Computed values

| compound | space group | functional | result |
|---|---|---|---|
| AgZnGe | F$\bar{4}$3m, No. 216 | rev-vdW-DF2 | average DOS within approximately ±0.2 eV of the Fermi level 0.356 states/eV per atom; mean magnitude of the group velocity on the Fermi surface 10.63 10⁵ m/s |
| GeSc2Te4 | R3m | r2SCAN+rVV10 | average DOS within approximately ±0.2 eV of the Fermi level 0.191 states/eV per atom |